Simulation summary

crystal  system  functional  remark  result
free-standing (101) slab of polar orthorhombic (Pca21) HfO2 with 4 cation layers  1 O²⁻ relocated to the positive face from the negative face for every 73 Å², 1 by 2 surface cell, polar direction parallel to c  r2SCAN+rVV10  not checked against measurements; it may have no barrier to the lower form; only metastable; the k-mesh can miss a band edge  electron affinity (from the bulk band edge, polarization's positive face) 2.11 eV; electron affinity (from the bulk band edge, polarization's negative face) 2.13 eV
free-standing (010) slab of polar orthorhombic (Pca21) ZrO2 with 6 cation layers  bulk P along [001], H2O surface density of 2 per 27 Å² on each of the two faces  one-shot HSE06 on r2SCAN+rVV10 orbitals and geometries  not checked against measurements; sensitive to the arrangement of H; the k-mesh can miss a band edge  electron affinity (from the bulk band edge, mean of both faces) 2.34 eV
slab model of the monoclinic Hf0.5Zr0.5O2 (100) surface (P21/c, free-standing, 7 cation layers)  interleaved Hf and Zr atomic planes, adsorbate-free  r2SCAN+rVV10  not checked against measurements; the k-mesh can miss a band edge  electron affinity (from the bulk band edge, face with the higher vacuum level) 3.56 eV; electron affinity (from the bulk band edge, face with the lower vacuum level) 3.33 eV
unsupported 4-cation-layer slab model of the rutile (P42/mnm) TiO2 (110) surface  2×1 slab, coverage of 2 HCl per 38 Å² on each face  one-shot HSE06 on r2SCAN+rVV10 orbitals and geometries  not checked against measurements; sensitive to the arrangement of H; one-shot gaps come out too wide in this compound; the k-mesh can miss a band edge  electron affinity (mean of both faces) 4.29 eV; computed band gap (counting any surface states) 4.0 eV
freestanding (110)-oriented film of rocksalt MgO (Fm-3m, 10 cation layers thick)  uncapped, biaxial strain: -2%  r2SCAN+rVV10  not checked against measurements; the k-mesh can miss a band edge  electron affinity (from the bulk band edge, mean of both faces) -0.29 eV
free-standing (100) film of 6 cation layers cut from body-centred tetragonal (P42/mnm) GaN  Miller indices referred to a 5.5 × 5.5 × 3.2 Å cell, 2×1 surface cell, 2 H2O adsorbed per 35 Å² cell on each surface  one-shot HSE06 on r2SCAN+rVV10 orbitals and geometries  not checked against measurements; sensitive to the arrangement of H; the k-mesh can miss a band edge  electron affinity (from the bulk band edge, mean of both faces) 2.02 eV